Compound & Space group & lab value & Theory & Bulk elastic modulus [GPa] \\
\hline
Al$_{2}$SeO$_{6}$ & P4$_{2}$/mnm, No. 136 & - & DFT-r2SCAN & 232 \\
Ca4V2O9 & P-1 & - & r²SCAN+U & 59 \\
carbon dioxide-V & - & bulk modulus = 136 GPa (V (partially collapsed β-cristobalite), EOS fit to 8-65 GPa data, XRD equation of state) & r²SCAN+rVV10 & 164 \\
Sr$_{3}$In & Fm$\bar{3}$m, No. 225 & - & DFT-r2SCAN & 19 \\
TbMgPd & P$\bar{6}$2m, No. 189 & - & DFT-r2SCAN & 76 \\
Cu$_{2}$Sc$_{2}$O$_{5}$ & Pna2$_{1}$, No. 33 & - & DFT-PBEsol & 152 \\
GaAlGeSiSe$_{2}$ & R$\bar{3}$m, No. 166 & - & r²SCAN+rVV10 & 39 \\
Rh$_{2}$TiAl & I4/mmm, No. 139 & - & DFT-r2SCAN & 215 \\
L21 Ru$_{2}$HfSn & - & - & r²SCAN+rVV10 & 224 \\
Ca$_{3}$LaH$_{9}$ & P$\bar{3}$m1, No. 164 & - & DFT-r2SCAN & 51 \\
PbLa$_{3}$Sb$_{4}$Se$_{4}$S$_{8}$ & P1, No. 1 & - & r²SCAN+rVV10 & 52 \\
Co$_{3}$Ni & P6$_{3}$/mmc, No. 194 & - & DFT-r2SCAN & 228 \\
PbMg$_{3}$Ti$_{4}$O$_{12}$ & Im$\bar{3}$, No. 204 & - & DFT-r2SCAN & 207 \\
Li3Zr2Ir4Te12 & Pm & - & r²SCAN+rVV10 & 48 \\
KTlYInSe$_{4}$ & P2/m, No. 10 & - & DFT-r2SCAN & 42 \\
La$_{2}$Pd$_{5}$Si$_{2}$ & P4/mmm, No. 123 & - & DFT-r2SCAN & 120 \\